According to r2SCAN meta-GGA, a Zn atom (bonded to 4 O and 1 H; to 4 O without the defect; 1.98 Å from the defect) at an O vacancy with one H 2.4 Å away (charge -1; as H on metal; the missing O was bonded to 2 In, 1 Ga and 1 Zn; the metals nearest to the vacant site are In at 1.5 Å, In at 1.8 Å, Zn at 2.6 Å, Ga at 2.9 Å and Zn at 3.7 Å) in non-crystalline In–Ga–Zn oxide with [In]:[Ga]:[Zn] = 5:1:3 (remark: not checked against measurements; a learned potential made the glass; it may ionize in a larger cell; metals trap two of the electrons, and in HSE06 such forms are almost never as stable as charge +1; without the cell's charged background, about 0.2 eV higher per unit of positive charge; with the core hole its sign may differ) has an initial-state Zn 1s core-level binding energy shift relative to the Zn average in the defect-free film of -0.41 eV and an initial-state ΔBE(Zn 1s) vs. the same atom without the defect of -0.33 eV.
According to DFT (PBEsol), the band of the antisymmetric C-H stretch of CH3 bonded to N (the lower in wavenumber of 2 such; 5 modes per cell) at the reacting site after the step O-H* + Hf(NMe2)4 → O-Hf(NMe2)3* + HNMe2 on AlN(10-10) with OH and H coadsorbed one per site on all first-layer Al and N atoms respectively (0.9 nm² cell) (remark: not checked against measurements; the product may have lower forms) has an absolute IR intensity A per cell (E-field perpendicular to the surface) of 76 km/mol.
At the r²SCAN ΔSCF on r²SCAN+rVV10 geometries level, a surface Si atom (bonded to 3 Co and Si, and to Br and Ti of the adsorbate; level with the adsorbate-free surface's top heavy atom) beside reacted TiBr4 (split into Br3Ti (on Co and Si) and Br (on Co and Si)) on bare CoSi2(111) slab whose topmost trilayer is Si–Co–Si (coverage 0.91 per nm²) (remark: its lab check passed, but had no case like this; other products may be lower) shows a BE(Si 2p3/2) relative to the Fermi edge with single-line experimental calibration of 99.51 eV, a ΔBE(Si 2p3/2) vs. the substrate peak of 0.12 eV, a Si 2p3/2 initial-state shift vs. the substrate line of 0.18 eV and a final-state component of the Si 2p3/2 CLS (referenced to the substrate line) of -0.06 eV.
At the r²SCAN+rVV10 level, the reaction Sn-O + NH3 → Sn-NH2 + H-O of one molecule with one Sn-O bond in non-crystalline ZnSnO3 (at one 2.04 Å bond picked as typical, with the attacked Sn bonded to 6 O, and the leaving O to 2 Sn and 1 Zn at angles of 127° and 128° to the bond, in the product) (remark: a learned potential made the glass; other bonds change too) shows an atoms-in-molecules (AIM) charge on the Sn undergoing attack of 2.51 e, a Bader effective charge of the departing O atom of -1.32 e, a Bader charge of the molecule-derived N of -1.38 e and a net atomic charge of the transferred H from Bader analysis of 0.66 e.